Calculations on AgCu6Ge (P-6m2) with r²SCAN yield a formation energy of 0.1 eV per atom. With optB88-vdW, we obtain for SrMg2InSn (I4mm, #107) a formation energy of -0.4 eV per atom.